Computed values

Sr3MgCdSb2Te2 in P2/m, (001) surface / r2SCAN+rVV10 / surface energy σ 0.60 J/m²
(001) tetragonal Y2O2Te surface in I4/mmm / r2SCAN+D4 / surface energy σ 0.82 J/m²
(10-11) hexagonal KNbTe2 surface in P63/mmc / r2SCAN+rVV10 / surface energy σ 0.54 J/m²
(211) cubic MnFe3Si4 surface in Im-3m, no spin / r2SCAN / surface energy σ 2.59 J/m²
(111) tetragonal IrPt3Si2 surface in P-4m2 / r2SCAN / surface energy σ 2.16 J/m²
(001) tetragonal V2Tc2Si surface in I4/mmm / r2SCAN / surface energy σ 2.42 J/m²
(001) orthorhombic KAs surface in P212121 / r2SCAN / surface energy σ 0.23 J/m²
(121) tetragonal ordered Mg0.5Cd0.5SnAs2 surface in I-4 / r2SCAN / surface energy σ 0.65 J/m²